RPBE gives perfect-lattice fcc Cu (pulled normal to (117) at 0 K with the lateral lattice held and no shear, in its smallest cell, which allows no slip) (remark: not checked against measurements) an ideal tensile strength (the highest normal stress) of 19.3 GPa.